DFT results

compound; symmetry; case; method; remark; result
LaPt2Ga2; P4/nmm; -; HSEsol; -; min. optical phonon freq. at Γ (imag. as negative) 55.45 cm⁻¹
CdHgSSe; P3m1; (0001)-plane biaxial strain: -2.4%, cell clamped out of plane; PBEsol; -; min. optical phonon freq. at Γ (imag. as negative) 20.92 cm⁻¹
CoNiAs; P4/nmm; -; PBEsol; -; min. optical phonon freq. at Γ (imag. as negative) 84.89 cm⁻¹
CsRbNiH4; I-4m2; -; PET-OMat-S (machine-learned potential); -; min. optical phonon freq. at Γ (imag. as negative) 59.65 cm⁻¹
Ge3Si6C; Imm2; -; PET-OMAD-S (machine-learned potential); -; min. optical phonon freq. at Γ (imag. as negative) 75.17 cm⁻¹
FeIr4Zn2Sn; P4/mmm; -; PBEsol; -; min. optical phonon freq. at Γ (imag. as negative) 73.88 cm⁻¹
Ga6S2OSe6; Imm2; -; SevenNet-0 (machine-learned potential); -; min. optical phonon freq. at Γ (imag. as negative) 59.03 cm⁻¹
CrPt2Sn; Fm-3m; -; r2SCAN; not the ground state; min. optical phonon freq. at Γ (imag. as negative) 65.19 cm⁻¹
La3AsS3; P21/m; -; r2SCAN; -; min. optical phonon freq. at Γ (imag. as negative) 33.16 cm⁻¹
TaNbInSi; P-3m1; -; PBEsol; -; min. optical phonon freq. at Γ (imag. as negative) 73.65 cm⁻¹
K2ScRuO6; Fm-3m; -; PBEsol; -; min. optical phonon freq. at Γ (imag. as negative) 142.9 cm⁻¹
ScSnF5; Immm; -; PET-MAD-S 1.6 (machine-learned potential); -; min. optical phonon freq. at Γ (imag. as negative) -108.2 cm⁻¹
Ba2AgAu4Sb3; P-4m2; -; MACE-MPA-0 (machine-learned potential); -; min. optical phonon freq. at Γ (imag. as negative) -26.50 cm⁻¹
C20H10I8O4; P-1; -; rVV10; -; min. optical phonon freq. at Γ (imag. as negative) 10.30 cm⁻¹
NiTlSe; C2/m; -; PBEsol; -; min. optical phonon freq. at Γ (imag. as negative) 51.65 cm⁻¹
BaPdMnGa; R3m; -; SevenNet-0 (machine-learned potential); -; min. optical phonon freq. at Γ (imag. as negative) 55.14 cm⁻¹
AlAsSiS; P3m1; -; rev-vdW-DF2; -; "min. optical phonon freq. at Γ (imag. as negative) 79.53 cm⁻¹; E_onset (α = 10 μm⁻¹) 2.413 eV; optical reflectance for 589 nm light 32.52 %; n(589 nm) 3.639; extinction coefficient k at 589 nm 0.226; n(193 nm) 1.571"
La4Au3Ga; Pmm2; -; PBEsol; -; min. optical phonon freq. at Γ (imag. as negative) 14.65 cm⁻¹
Cs2AgAuTe2; P-6m2; -; PBEsol; -; min. optical phonon freq. at Γ (imag. as negative) 31.05 cm⁻¹
AgRhSe2; R-3m; -; PBEsol; -; min. optical phonon freq. at Γ (imag. as negative) 53.68 cm⁻¹
Pb3In2Zn2P4; P-3m1; -; PET-OMat-S (machine-learned potential); -; min. optical phonon freq. at Γ (imag. as negative) 16.60 cm⁻¹
Co4Ga3Pb; P4/mmm; -; PET-OMat-S (machine-learned potential); -; min. optical phonon freq. at Γ (imag. as negative) 38.26 cm⁻¹
K2AgF3; P-3m1; -; PBEsol; -; "min. optical phonon freq. at Γ (imag. as negative) 73.04 cm⁻¹; average high-frequency dielectric constant 2.485; directionally averaged long-wavelength refractive index 1.576"
Hf2TiO; Cc; -; HSE06; -; min. optical phonon freq. at Γ (imag. as negative) 84.60 cm⁻¹